Computed values

## La-Ta co-doped m-ZrO$_{2}$ (P21/c), 6.25 cat% La and 6.25 cat% Ta, +2% biaxial strain relative to the polar phase's (001) plane, lowest-energy orientation for this phase, one Zr$_{28}$La$_{2}$Ta$_{2}$O$_{64}$ SQS cell
PBEsol results
remark: not checked against measurements
energy relative to the polar orthorhombic Pca2_1 film: -64.8 meV per formula unit

## hydroxylated α-Al2O3(1-102), with 4.1 terminal OH and 4.1 bridging OH per nm², after adsorbing 3.3 HF per nm², removal of one surface atom as H2O(g), periodic surface cell, 1.22 nm² in area
rev-vdW-DF2//r²SCAN+rVV10 results
remark: not checked against measurements; an upper bound; the starting surface has a lower form
ΔE$_{rem}$ (minimum over sites found, any ligands supplied by the surface): 1.57 eV

## aminated monoclinic HfO2(001), with 3.8 bridging NH2 and 3.8 bridging OH per nm², one impact of a neutral 25 eV Ar atom, incident along the normal, aimed at a point 0.1 Å from the highest Hf atom, on a line that passes 1.90 Å from H 1.2 Å above the top and 1.82 Å from N 0.4 Å above the top, slab at 0 K, depths below the host's highest atom, negative above it
r²SCAN molecular dynamics results
remark: one trajectory, not a mean
E$_{kin}$,proj(t = 1.2 fs): 25.02 eV
E$_{kin}$,proj(t = 7.1 fs): 24.96 eV
E$_{kin}$,proj(t = 13 fs): 24.47 eV
E$_{kin}$,proj(t = 19 fs): 22.71 eV
E$_{kin}$,proj(t = 25.1 fs): 16.92 eV
E$_{kin}$,proj(t = 32 fs): 2.40 eV

## amorphous In-Ga mixed oxide with a molar In-to-Ga ratio of 1:5, O atom (bonded to 1 In and 2 Ga; 2.89 Å from the defect) at an O vacancy holding two H (charge 0; as two H on metals; the missing O was bonded to 3 Ga; nearest metals Ga at 1.9 Å, Ga at 2.0 Å, Ga at 2.1 Å, Ga at 3.7 Å and Ga at 3.9 Å)
HSE06 on r²SCAN geometries results
remark: such values missed their lab check; a learned potential made the glass
oxygen-17 quadrupolar coupling C_Q: 7.18 MHz

## Ir (Fm$\bar{3}$m, no. 225), (13 11 $\bar{1}$) free surface, off-cut from (110), not reconstructed
RPBE on rescaled PBEsol geometries results
remark: not checked against measurements
vacuum work function: 4.79 eV

## reaction of Sn(CH$_{3}$O)(CH$_{3}$)$_{3}$ with CH$_{3}$OH to form Sn(CH$_{3}$O)$_{2}$(CH$_{3}$)$_{2}$ and CH$_{4}$ in the gas phase
transition-state theory with Eckart tunneling on ωB97M-V//ωB97X-D3(BJ) results
remark: this method missed its lab check on rates
log₁₀ of the rate coefficient in cm³ molecule⁻¹ s⁻¹ at 100 °C in the high-pressure limit: -30.4
log₁₀ of the rate coefficient in cm³ molecule⁻¹ s⁻¹ at 200 °C in the high-pressure limit: -27.1
log₁₀ of the rate coefficient in cm³ molecule⁻¹ s⁻¹ at 300 °C in the high-pressure limit: -24.9
log₁₀ of the rate coefficient in cm³ molecule⁻¹ s⁻¹ at 400 °C in the high-pressure limit: -23.3

## CdTe, Cl substituting for Te
r²SCAN+rVV10 with HSE06 band edges results
remark: this method missed its lab check
highest stable defect charge state: 1 e
minimum stable charge state: 0.00 e

## CCHCHCC/Mo$_{5}$Si$_{3}$(110) (Si-terminated)
rev-vdW-DF2 results
remark: this method missed its lab check
E$_{form}$ using CH$_{4}$ gas and H$_{2}$ gas as references: 6.69 eV

## CaF2 (Fm-3m), interstitial H, charge -1, Oh symmetry
r2SCAN results
mean separation of the defect's hydrogen atom from 8 neighbouring fluorine atoms: 2.500 angstrom
total spin magnetic moment: 0 Bohr magnetons

## bare tetragonal SrTiO3(001), SrO-ended, ordered monolayer of the phosphonic acid C8H19O3P (R-PO(OH)2 → RPO3H* + H*, R = octyl, H* on a surface anion), 3.3 molecules per nm², 1 per cell
rev-vdW-DF2 results
remark: not checked against measurements
average reaction energy per adsorbate (uncoated surface and gas as reference, negative = favourable): -3.45 eV
monolayer formation energy per unit area from the uncoated surface and the gas (negative if favourable): -11.4 eV/nm²

## gaseous MgH(NH2), name: amidohydridomagnesium
G0W0@ωB97X-D3(BJ)//ωB97X-D3(BJ) results
binding energy of occupied level 1 counted down from the HOMO, degenerate levels counted once: 8.9 eV

## phosphorus at the Σ13 (510) symmetric tilt boundary about the [001] axis in fcc copper, occupying Cu lattice sites, 1.02 solutes per nm²
PBEsol + Landauer transport results
remark: the same calculation in r2SCAN missed its lab check on pure metals' clean boundaries; may not be converged
ΔRA relative to the clean boundary: 0.087 fΩ m²
specific resistance: 0.199 fΩ m²
mean probability of electron backscattering at the interface: 18.4 %
ballistic Landauer conductance per unit area: 0.9245 ×10¹⁵ S/m²